Simulation summary

Within r²SCAN+rVV10, AgClF (Pmmn, no. 59) is found to have a heat of formation of -0.92 eV atom⁻¹.

TlC8F (P3, no. 143) was studied in r²SCAN+rVV10, where its heat of formation equals -0.34 eV atom⁻¹.

Within DFT (r2SCAN), YMnNi (Cmcm, no. 63) is found to have a heat of formation of -0.23 eV atom⁻¹.

Sr2MgZrO5 (Ima2) was studied in DFT (r2SCAN), where its heat of formation equals -3.25 eV atom⁻¹.

SrMgPd3Ge (P-6m2, no. 187) was studied in DFT (r2SCAN), where its heat of formation equals -0.68 eV atom⁻¹.

Within r²SCAN+U+rVV10, NiRe2O8 (nickel perrhenate) (C2/m, no. 12) is found to have a heat of formation of -1.70 eV atom⁻¹.

Within DFT (r2SCAN), NbBeGe (Pnma, no. 62) is found to have a heat of formation of -0.31 eV atom⁻¹.

Sr2Cu3O4Cl2 (I4/mmm, no. 139) was studied in DFT (r2SCAN), where its heat of formation equals -1.77 eV atom⁻¹.

Within r²SCAN+rVV10, RbSbO2 (C2/c) is found to have a heat of formation of -1.68 eV atom⁻¹.

monoclinic sodium antimony disulfide (C2/c, no. 15) was studied in DFT-PBE, where its heat of formation equals -0.69 eV atom⁻¹.

Within r²SCAN+rVV10, CsAgF2 (P4/nmm, no. 129) is found to have a heat of formation of -2.03 eV atom⁻¹.

Re2IrGa (Cmcm, no. 63) was studied in DFT (r2SCAN), where its heat of formation equals 0.04 eV atom⁻¹.